According to PBE, ilmenite-type zinc tin trioxide (0001) (R-3) (4.8 Å thick layer) has a mean nearest-neighbour distance of 1.953 Å, a separation of the film's two opposite outermost atomic planes of 2.858 Å and a minimum distance between any two atoms of 1.919 Å.
At the PBEsol level, a Hf-for-Ta substitution (HfTa) (site 2 of 2) in ordered Ta0.5Nb0.5N (Cm) (sublattice concentration 1/8) shows a lattice constant a of 10.65 Å, a cell parameter along the b axis of 2.889 Å, a c-axis length of 5.778 Å, an average bond length at the dopant site (6 nearest neighbors) of 2.243 Å and a volume change per atom of 0.464 %.
According to PBE, GeN4Si2 (010) (P21/m) (5.9 Å thick layer) (remark: doubtful: it includes the strain energy of another functional's geometry) has an E_surf of 2.33 J/m².
At the PBE level, a Bi-for-Zr substitution (BiZr) in ordered Hf0.5Zr0.5O2 (Pban) (sublattice concentration 1/4) shows a lattice constant a of 5.147 Å, a cell parameter along the b axis of 5.326 Å, a c-axis length of 5.148 Å, an average bond length at the dopant site (4 nearest neighbors) of 2.233 Å and a volume change per atom of 3.264 %.
According to HSE06@PBE, hafnium(IV) oxide (100) (P42/nmc) (14.4 Å thick layer) has an electron affinity of 1.53 eV. Measurements on HfO2 (phase not stated) find an electron affinity of 2.5 eV.
According to PBE+D3(BJ), a nanosheet of HfSeTe (P3m1) (1L) has a cleavage energy E_cl of 0.46 J/m².
At the PBE level, ordered PtGe0.5Si0.5 (Pmn21) (remark: doubtful: it includes the strain energy of another functional's geometry) shows a ΔE_f of -0.55 eV per atom.
According to PBE, the (100) surface of marcasite-type RuAs2 (Pnnm) (11.0 Å film) has a computed energy band gap of 0.00 eV. As measured, bulk RuAs2 (Pnnm) has an optical gap of 0.8 eV (300 K, direct, approximate).